At the hybrid DFT (HSE06) level, the (110) surface of Sc2CoAs (Amm2) (7.8 Å film) shows a calculated band gap of 0.30 eV.

At the hybrid DFT (HSE06) level, tetragonal CoNi5 (P4/mmm, tetragonal) shows a calculated band gap of 0.00 eV.

According to DFT (PBEsol), Sn2GeTe4 (C2/m) has a calculated band gap of 0.00 eV.

At the hybrid DFT (HSE06) level, the (010) surface plane of orthorhombic Ti2AgAl3 (Cmmm, orthorhombic) (slab thickness = 6.2 Å) shows a calculated band gap of 0.00 eV.

According to HISS, tetragonal Y5NiAu4 (P4/mmm, tetragonal) has a calculated band gap of 0.00 eV.

According to hybrid DFT (HSE06), monoclinic WMo2STe5 (Cm, monoclinic) has a calculated band gap of 1.23 eV.

According to r2SCAN+D3(BJ), Ga2Te3Se2 (C2/m) has a calculated band gap of 0.79 eV.

According to HISS, trigonal La3Bi2S (P-3m1, trigonal) has a calculated band gap of 0.00 eV.

According to HISS, the (100) surface plane of tetragonal GaAl2AsSb2 (I-4m2, tetragonal) (slab thickness = 10.6 Å) has a calculated band gap of 1.23 eV.

According to r2SCAN+D3(BJ)-ATM+SOC, tetragonal Ta4NbMo5 (P4/mmm, tetragonal) has a calculated band gap of 0.00 eV.

According to DFT (PBEsol), the (11-20) surface plane of trigonal BaTaRhO6 (P312, trigonal) (slab thickness = 10.5 Å) (remark: doubtful: the gap is so narrow that the bands may be crossed or inverted) has a calculated band gap of 0.10 eV.

According to hybrid DFT (HSE06), the (11-20) surface of Zr3N2 (R3m) (9.6 Å film) has a calculated band gap of 0.00 eV.